Calculated properties

1. O<sub>6</sub>OsRbRu [Imma, no. 74]: r2SCAN formation energy -1.30 eV per atom
2. As<sub>2</sub>BaO<sub>8</sub>Ti [P-3, no. 147]: r2SCAN formation energy -2.27 eV per atom
3. C8H2Ni2O6 [R-3]: r2SCAN+rVV10 formation energy -0.58 eV per atom
4. CuGe<sub>2</sub>Pr [Cmcm, no. 63]: r2SCAN formation energy -0.64 eV per atom
5. AgAs<sub>4</sub>La<sub>2</sub>Pd<sub>3</sub> [P-4m2, no. 115]: r2SCAN formation energy -0.92 eV per atom
6. Ba<sub>4</sub>Mn<sub>3</sub>O<sub>12</sub>Pu [C2/m, no. 12]: r2SCAN+U formation energy -2.77 eV per atom
7. CTi<sub>2</sub>VZn [P4/mmm, no. 123]: r2SCAN formation energy -0.48 eV per atom
8. AgHf<sub>2</sub>Zn<sub>2</sub> [P4/mbm, no. 127]: r2SCAN formation energy -0.17 eV per atom
9. Br<sub>5</sub>MgRb<sub>3</sub> [I4/mcm, no. 140]: r2SCAN+rVV10 formation energy -1.91 eV per atom
10. C16H15NOS [P1]: r2SCAN+rVV10 formation energy -0.04 eV per atom
11. CeClS<sub>2</sub>Tl [P2<sub>1</sub>/m, no. 11]: r2SCAN+rVV10 formation energy -1.63 eV per atom
12. NP<sub>2</sub>Ru<sub>2</sub>Sr<sub>2</sub> [C2/m, no. 12]: r2SCAN formation energy -0.92 eV per atom
13. Mg<sub>2</sub>PdPt [Cmmm, no. 65]: r2SCAN formation energy -0.82 eV per atom
14. Ag<sub>2</sub>Br<sub>8</sub>ReTl [P2/m, no. 10]: r2SCAN+rVV10 formation energy -0.48 eV per atom
15. CoPdSe<sub>4</sub> [P2<sub>1</sub>/c, no. 14]: r2SCAN formation energy -0.29 eV per atom
16. CuGe<sub>2</sub>Mg<sub>3</sub>Y<sub>3</sub> [P-62m, no. 189]: r2SCAN formation energy -0.65 eV per atom
17. Sc2Ni6B [R-3m]: r2SCAN formation energy -0.49 eV per atom
18. AlCa<sub>2</sub>Rh<sub>2</sub>Zn [Ibam, no. 72]: r2SCAN formation energy -0.58 eV per atom
19. CuF<sub>12</sub>Rb<sub>2</sub>Zn<sub>3</sub> [P2<sub>1</sub>/m, no. 11]: r2SCAN formation energy -2.41 eV per atom
20. Sc4Mg3Sn [R-3m]: r2SCAN formation energy -0.24 eV per atom
21. Ge<sub>2</sub>IrRhZn<sub>4</sub> [P-6m2, no. 187]: r2SCAN formation energy -0.30 eV per atom
22. FeGaSc<sub>4</sub> [P-1, no. 2]: r2SCAN formation energy -0.23 eV per atom
23. Rh<sub>2</sub>TaV [P4/mmm, no. 123]: r2SCAN formation energy -0.47 eV per atom
24. C14H26CuO20S2 [P-1]: r2SCAN+rVV10 formation energy -0.79 eV per atom
25. Au<sub>2</sub>PtSc<sub>5</sub> [Pbam, no. 55]: r2SCAN formation energy -0.84 eV per atom
26. Au<sub>2</sub>Cu<sub>3</sub>Sc<sub>4</sub> [C2/m, no. 12]: r2SCAN formation energy -0.44 eV per atom
27. Mg<sub>9</sub>Sc<sub>2</sub>Sr [R-3m, no. 166]: r2SCAN formation energy -0.01 eV per atom
28. C<sub>14</sub>H<sub>10</sub>N<sub>2</sub>O<sub>2</sub> [P-1, no. 2]: r2SCAN+rVV10 formation energy -0.10 eV per atom
29. CrIn<sub>3</sub>O<sub>6</sub> [P2<sub>1</sub>/c, no. 14]: r2SCAN+U formation energy -1.97 eV per atom
30. Ag<sub>2</sub>Ba<sub>2</sub>NpS<sub>5</sub> [C2/m, no. 12]: r2SCAN+rVV10 formation energy -1.65 eV per atom
31. PdSiZr [P2<sub>1</sub>/m, no. 11]: r2SCAN formation energy -1.03 eV per atom
32. Ba<sub>2</sub>CuIn<sub>7</sub> [P-4m2, no. 115]: r2SCAN formation energy -0.42 eV per atom